DFT results

LaMnRuC2 [I-4m2]
functional: r2SCAN
EFG tensor eigenvalue Vzz for C: -0.44 ×10²¹ V/m²
η of the EFG at C: 0.86

TiFeSi2 [Pbam, No. 55]
functional: r2SCAN
d(log moment)/d(log volume): 3.43
bulk modulus (K): 166 GPa

Mn2FeAl [Pmm2]
functional: r2SCAN
Mn 3d partial density of states at the Fermi level per eV per Mn atom: 0.38
Fe 3d partial density of states at the Fermi level per eV per Fe atom: 0.78
Al 3p partial density of states at the Fermi level per eV per Al atom: 0.18

PrTe2Se [Cmcm, No. 63]
functional: r²SCAN+rVV10
normalized first moment of the occupied Se 4p projected density of states about EF: -2.72 eV

Ti4Nb2Mn [C2/m, No. 12]
functional: r2SCAN
minimum Ti–Mn interatomic distance: 2.61 Å
minimum Nb–Mn interatomic distance: 2.62 Å
NN Ti–Ti separation: 2.79 Å

SrPdPt [Imma, No. 74]
functional: r2SCAN
elastic constant C44: 48.9 GPa
elastic constant C55: 52.3 GPa
elastic constant C66: 34.4 GPa

Y2Ag3Zn [Fmmm]
functional: r2SCAN
volume-normalized absorption cross section of a small nanosphere in water (400–700 nm): 35 μm²/μm³
volume-normalized absorption cross section of a small nanosphere in water (700–1350 nm): 3.9 μm²/μm³

CsSnS3 [P-1]
functional: r²SCAN+rVV10
effective electron mass at 20° to the c direction: 0.44 mₑ
electron effective mass me* at 9° from a: 1.1 mₑ
me* at 11° from the (010) plane normal: 3.2 mₑ